bulk zinc blende (F-43m) GaN | r2SCAN on r2SCAN+rVV10 geometries (remark: not checked against measurements) | relative energy (bulk P63mc wurtzite taken as zero) 13.8 meV per cation
bulk body-centred tetragonal (P42/mnm) ZnO | LDA on r2SCAN+rVV10 geometries (remark: not checked against measurements) | relative energy (bulk P63mc wurtzite taken as zero) 73.0 meV per cation